First-principles data

formula; symmetry; system; functional; remark; surface energy [J/m2]; experimental value
MoCr (311) surface; Fd-3m; 3.6 Å slab; WC; doubtful: it includes the strain energy of another functional's geometry; 3.45; -
HfWS4 (001) surface; P2_1; 11.7 Å slab; PET-OMat-S+D3(BJ) (machine-learned potential); -; 1.10; -
KNaCdSnS4; I-4; (100) surface, 13.9 Å film; SCAN+rVV10; doubtful: it includes the strain energy of another functional's geometry; 0.41; -
Pb2CdSe3 (10-10) surface; P-3m1; 14.6 Å slab; DFT-r2SCAN; -; 0.39; -
Tl5F3Br2 (010) surface; C2/m; 8.6 Å slab; DFT-HSE06; doubtful: it includes the strain energy of another functional's geometry; 0.04; -
Ta3TiC4 (11-20) surface; R-3m; 7.8 Å slab; DFT-PBEsol; -; 3.73; -
In2HfO5 (001) surface; Cmcm; 10.7 Å slab; r2SCAN+D3(BJ); -; 1.35; -
LaY4Al5 (110) surface; P4/mmm; 10.2 Å slab; DFT-HSE06; doubtful: it includes the strain energy of another functional's geometry; 1.09; -
Ca4BiTe2Br; I4/mmm; (100) surface, 9.4 Å film; DFT-r2SCAN; -; 0.37; -
Si3C (001) surface; Cmcm; 8.3 Å slab; DFT-PBEsol; -; 1.58; -
FeCo2Ni (11-20) surface; R3m; 7.4 Å slab; DFT-HSE06; doubtful: it includes the strain energy of another functional's geometry; 1.89; -
perovskite SrIrO3; Pnma; (001) surface, 11.0 Å film; DFT (LDA); doubtful: it includes the strain energy of another functional's geometry; 1.61; -
Fe4PdNi5 (110) surface; Pmmm; 8.2 Å slab; DFT-PBEsol; -; 2.29; -
ZrTiO4; P2/c; (010) surface, 15.4 Å film; PBEsol+U; doubtful: it includes the strain energy of another functional's geometry; 0.82; -
HgZnTe2 (100) surface; Pna2_1; 11.5 Å slab; DFT-r2SCAN; -; 0.19; -
MnCo3Al2 (101) surface; P4/mmm; 10.7 Å slab; DFT-r2SCAN; doubtful: the cell isn't fully relaxed; 2.54; -
YAsS (010) surface; Pnma; 3.8 Å slab; DFT-r2SCAN; -; 0.60; -
TaVWSi6; Fmm2; (010) surface, 15.8 Å film; SCAN+rVV10; doubtful: it includes the strain energy of another functional's geometry; 2.46; -
HfTi7N4 (010) surface; Imm2; 10.4 Å slab; HISS; doubtful: it includes the strain energy of another functional's geometry; 2.47; -
PdHg (001) surface; P2_13; 13.0 Å slab; HSE12; doubtful: it includes the strain energy of another functional's geometry; 0.73; -
LaAu3Ge (010) surface; Cm; 6.5 Å slab; DFT-PBEsol; -; 1.07; -
YAuBi2; P4/nmm; (101) surface, 8.3 Å film; PET-OMat-S (machine-learned potential); -; 0.50; -
Mg2ZnTe3 (010) surface; Cc; 6.7 Å slab; DFT-HSE06; -; 0.32; -
Sb3Te2 (10-11) surface; R-3m; 10.9 Å slab; HSE12; doubtful: it includes the strain energy of another functional's geometry; 0.21; -
TiMo2; I4/mmm; (110) surface, 6.6 Å film; r2SCAN+SOC; -; 2.70; -
Pb2CdTe3; Immm; (001) surface, 19.9 Å film; SCAN+rVV10; doubtful: it includes the strain energy of another functional's geometry; 0.47; -
Au2SnSb (11-20) surface; R3m; 6.2 Å slab; DFT-PBEsol; -; 0.60; -
Ni3InAl2; P4/mmm; (110) surface, 8.3 Å film; GAM; doubtful: it includes the strain energy of another functional's geometry; 1.72; -
Au2Cu3 (110) surface; I4/mmm; 8.6 Å slab; DFT-PBEsol; -; 1.30; Cu0.6Au0.4 (alloy): mean surface energy 0.93 J/m² (1123 K)
Sc4InC2S (11-20) surface; P-6m2; 6.7 Å slab; DFT-HSE06; doubtful: it includes the strain energy of another functional's geometry; 1.55; -
Zr2PtSi2 (100) surface; P4/mbm; 9.5 Å slab; PET-OMat-S (machine-learned potential); -; 1.83; -
SrAgTeF (100) surface; P4/nmm; 8.6 Å slab; DFT (LDA); doubtful: it includes the strain energy of another functional's geometry; 0.70; -